First-principles data

Crystal & Symmetry & System & Functional & Result \\
\hline
vanadium manganese gallium carbide V₃MnGa₂C₂ & P3m1 & Cr-for-Mn substitution (Cr(Mn)), 1 out of 4 & DFT-r2SCAN & density of states within about 0.4 eV of the Fermi level 0.477 states/eV per atom; spin polarisation near the Fermi level -6.14 %; largest spin moment on one atom 2.838 μB \\
niobium molybdenum sulfide NbMo₃S₈ & - & 2D sheet & optB88-vdW & density of states within about 0.4 eV of the Fermi level 0.327 states/eV per atom \\
Mg-Zn-Al compound Mg₃Zn₈Al & Cm & neutral Al-on-Zn antisite defect (AlZn) (site 2 of 4), 36-atom simulation cell & OFR2 & density of states within about 0.4 eV of the Fermi level 0.292 states/eV per atom \\
tungsten molybdenum chromium nitride W₃MoCrN₅ & P3m1 & Ta-for-Mo substitution (TaMo), 1 out of 4 & DFT-PBEsol & density of states within about 0.4 eV of the Fermi level 0.603 states/eV per atom \\